First-principles data

Compound  Symmetry  System  Theory  Remark  Result
CrMnCoSi  F4̄3m  -  MACE-MPA-0 (machine-learned potential)  -  ΔH_f -0.3 eV atom⁻¹
ZnHg₅Te₆  P31m  -  MACE-MPA-0+D3(BJ) (machine-learned potential)  -  transverse acoustic velocity v_T in polycrystalline form 1.304 km s⁻¹; Debye temperature derived from elastic moduli 134.8 K
BaAg₂SiSe₂Te₂ (100) surface  C2  slab thickness = 11.0 Å  vdW-DF-cx  doubtful: the cells may differ in a second way, such as a distortion that only some of them made, so their differences needn't come from the stated change  valence band maximum below the vacuum level 5.0 eV
Cs₂Ni₃Te₄  Fmmm  -  GGA-PBEsol  -  compression modulus 19 GPa
WMo₃S₄Se₄  Imm2  iron on the molybdenum site (Fe_Mo) (next to 3 S and 3 Se), 1-in-6 replacement  HSE  -  calculated occupied-unoccupied gap 0.080 eV; M_tot per cell 2 μB; largest on-site spin moment 3.103 μB
Ta₇Se₁₂  C2/m  ultrathin sheet, 2 ML  r²SCAN+D3(BJ)  -  work function φ 5.5 eV
AlGa₂Se₃  P1̄  -  HSE06+D3(BJ)  -  average volume per atom 24 Å3/atom
La₄Cu₂O (100) surface  I4/mmm  slab thickness = 7.4 Å  HSE  -  work function φ 2.6 eV
Ba2MgH6  P-3m1  -  RPA@r²SCAN  -  ΔH_f -0.6 eV atom⁻¹
Au₃Ga₂Al  -  slab cut parallel to the (001) plane, approximately 10 Å in thickness, {001}-oriented in the parent tetragonal frame, platinum in place of the outermost gold  r²SCAN-L  -  DOS near E_F (about ±0.2 eV) 0.341 states/eV per atom
In₂Ga₃As₄Sb  I4̄m2  neutral arsenic self-interstitial (Asᵢ), 30-atom cell, chemical potentials of the pure elements  SOGGA11  doubtful: it includes the strain energy of another functional's geometry  formation energy 1.5 eV
ZrBi (101) surface  P4/nmm  slab thickness = 13.4 Å  GGA-PBEsol  -  surface energy 1.2 J/m^2
Hf7ZrSi2C4  Cm  -  r²SCAN+SOC  doubtful: it includes the strain energy of another functional's geometry  alloy formation enthalpy from the Cmcm parent compounds Zr₄SiC₂ and Hf₄SiC₂ 6.740 meV/atom
Hg₂Zn₄S₃Se₃  P3m1  cadmium on the mercury site (Cd_Hg) (site 2 of 2), 1-in-8 replacement  GGA-PBEsol  -  substitution energy -0.9 eV
InSnSe₃  P1̄  neutral vacancy on the selenium sublattice (V_Se) (next to 2 In and 1 Sn), 30-atom cell, chemical potentials of the pure elements  LDA  doubtful: it includes the strain energy of another functional's geometry  formation energy 1.1 eV
Cu2FeSnS4  I-42m  (100) surface, 5.4 Å film  r²SCAN  not the ground state  total magnetic moment per atom 0.5 μB per atom